Calculations on Fe4O5 [Cmcm] with r2SCAN+U yield a density of 5.55 g/cm3 and an energy relative to the most stable decomposition products of 67 meV per atom.
Calculations on BN6P3 [P21] with DFT (r2SCAN) yield a density of 3.46 g/cm3, an energy relative to the most stable decomposition products of 211 meV per atom and an energy of cohesion of 4.91 eV atom⁻¹.